| Crystal | Space group | System | Method | Remark | Electron effective mass m* [m_e] | experiment |
|---|---|---|---|---|---|---|
| LaCuOSe | P4/nmm | -0.5% biaxial strain in the (110) plane | AM05 | - | 0.62 | - |
| AgZn₃SbO₆ | R-3c | - | DFT-PBE | - | 0.25 | - |
| LuNbO₄ | Cmmm | - | PW91 | - | 0.89 | - |
| ordered Ga₁.₅Al₀.₅O₃ | R3 | under biaxial strain of +1.6% in the (0001) plane, other dimensions fixed | DFT-PBEsol | - | 0.26 | - |
| Zr3Ti2O10 | C2/m | - | SCAN | doubtful | 2.68 | - |
| AgBiI₄ | Imma | strained +3% in shear between [100] and [001] | vdW-DF | doubtful | 0.45 | - |
| BaTi₂O₅ | C2/m | +3% equibiaxial strain in (001) | DFT-PBE | - | 0.98 | - |
| Bi₂PbSnO₆ | R-3 | - | DFT-PBE | - | 0.63 | - |
| ordered Ge₁.₅Si₁.₅N₄ | C2 | +0.8% equibiaxial strain in (001) | DFT-PBEsol | - | 0.36 | - |
| ZrHfSiO₆ | P2 | at 1 gigapascals | optB88-vdW | - | 0.60 | - |
| CdHgBeTe3 | P3m1 | -0.75% uniaxial strain along [1-100] | DFT-PBE | - | 0.05 | - |
| fluorite TiO₂ | Fm-3m | - | PBE+U | - | 0.86 | TiO2 (anatase, I41/amd): electron mass = 1 m_e (approximate) |
| ordered Ge₀.₅Si₀.₅O₂ | P2₁/c | - | RPBE | - | 0.35 | - |
| WSSe | - | sheet, +4% uniaxial strain along a shortest lattice vector, other dimensions held | DFT-r2SCAN | - | 0.28 | - |
| K2CaC2O6 | R-3m | +3% biaxial strain in the (0001) plane, other dimensions held | DFT-r2SCAN | - | 0.70 | - |
| cubic BaZrO3 | Pm-3m | -2.4% uniaxial strain along [110] | PW91 | - | 0.50 | - |
| rock-salt AgBr | - | +1% equibiaxial strain in (111) | WC | - | 0.18 | unstrained AgBr (Fm-3m): electron mass = 0.2875 m_e (polaron mass, extrapolated to 0 K, cyclotron resonance) |
| ordered MoSe₀.₅S₁.₅ | - | 2D form, uniaxial strain of -0.8% parallel to the shortest primitive vector | DFT-PBE | - | 0.55 | - |
| ordered Cd₀.₅Zn₀.₅S₀.₇₅Se₀.₂₅ | P3m1 | - | DFT-PBE | - | 0.13 | - |
| TiSiO4 | F-43m | at 2 GPa | BLYP | - | 3.71 | - |
| ordered Sn₀.₇₅Si₀.₂₅O₂ | Pmm2 | - | SCAN | - | 0.24 | - |
| ordered W₀.₅Mo₀.₅S₀.₅Se₁.₅ | P3m1 | -1.5% equibiaxial strain in (0001) | GFN1-xTB (tight binding) | - | 1.06 | - |
| ordered CsCl₀.₅Br₀.₅ | P4mm | -1.5% equibiaxial strain in (001) | DFT-PBE | - | 0.34 | - |
| perovskite CaTiO₃ | Pnma | - | DFT-r2SCAN | - | 0.77 | - |
| MgCd2ZnTe4 | Cm | +1% uniaxial strain along [001], other dimensions held | DFT (LDA) | - | 0.07 | - |
| ordered Ga₁.₅In₀.₅O₃ | Cm | - | PBE+D3(BJ) | - | 0.18 | - |
| ordered InGa₀.₅Al₀.₅O₃ | R3 | +1% uniaxial strain parallel to [0001] | optB88-vdW | - | 0.23 | - |
| K2SeOF4 | Cmcm | - | DFT-PBE | - | 2.46 | - |
| ordered In₀.₂₅Ga₀.₇₅Se₀.₇₅S₀.₂₅ | P3m1 | -1% equibiaxial strain in (0001) | PBE+D3(BJ) | - | 0.13 | - |
| Zr3TiO8 | Amm2 | at 4 GPa | DFT-PBEsol | - | 1.21 | - |
| tetragonal PbTiO₃ | - | +1% equibiaxial strain in (001) | DFT-PBEsol | doubtful: the result may have an error that comes from the set-up or the analysis | 0.78 | - |
| InGa₂Al₃P₆ | Pm | +0.5% equibiaxial strain in (010) | DFT-PBEsol | doubtful | 0.40 | - |